SrZnPu₂N₄ (Cmcm); r2SCAN; E_f -1.17 eV per atom
RbHgClF2 (P4/mmm); r2SCAN; Hg quadrupolar coupling constant C_Q (absolute value) 35.9 MHz; highest ν_NQR(Hg) 18.0 MHz
Fe₆Al₅Ge (P2/m); r2SCAN; net magnetic moment μ 0.00 μB/atom
MgSe₂O₅ (Pbcn), conduction electrons; HSE06 + SOC; Seebeck coefficient at room temperature and a carrier concentration of 1e+21 cm⁻³ -28 uV/K
Ag₄(SO₄)Te (P2₁3); HSE06 + SOC; intrinsic Seebeck coefficient at 900 K with DOS scattering -926 uV/K
Fe₂AuAl (I4/mmm); r2SCAN; principal EFG component V_zz at the Au site -23.0 ×10²¹ V/m²; EFG asymmetry parameter η at the Au site 0.00; Au quadrupolar coupling constant C_Q (absolute value) 304 MHz; highest ν_NQR(Au) 152 MHz
Y₃PdPt₂In₃ (P-62m); r2SCAN; first (lowest) plasmon energy 12.65 eV; width of the hyperbolic region 0.00 eV
Y2CrAlC (P4/mmm); r²SCAN + SOC; m_L(Cr) with spins along the c direction -0.018 μB
La4GeSb2 (I-42d); r2SCAN; Curie–Weiss temperature 133 K
Hf₂ZrCo (Cmcm); r²SCAN + SOC; m_L(Zr) with spins along the c direction -0.009 μB; orbital moment per Zr atom (M ∥ a) -0.007 μB
laurite (RuS₂), single point on the r2SCAN geometry; G0W0 from PBE; calculated E_g 1.11 eV; vs experiment: band gap 1.3 eV (indirect)
AuI (P42/ncm); HSE06 + SOC; intrinsic carrier density at 900 K 5.1e+14 cm⁻³
PtIrO₄ (P2/m); r2SCAN; principal EFG component V_zz at the Ir site 13.1 ×10²¹ V/m²; EFG asymmetry parameter η at the Ir site 0.98; Ir quadrupolar coupling constant C_Q (absolute value) 258 MHz; highest ν_NQR(Ir) 148 MHz
BaMgSi (Pnma); HSE06 + SOC; intrinsic S_bb(300 K) 14 uV/K
CaZnO₂ (Pna2₁), Ca vacancy; r²SCAN with HSE06 band edges; charge-state transition level (3+/+) referenced to the VBM 0.19 eV; charge-state transition level (3+/+) under the CBM 3.65 eV
diamond cubic Si (Fd-3m), interstitial Fe; HSE06; charge-state transition level (+/0) referenced to the VBM 0.76 eV; charge-state transition level (+/0) under the CBM 0.39 eV; vs experiment: Si (Fd-3m): defect level above the valence band 0.4 eV (single crystal, for Fe, interstitial, donor), defect level below the conduction band 0.8 eV (for Fe, donor (+/0), interstitial)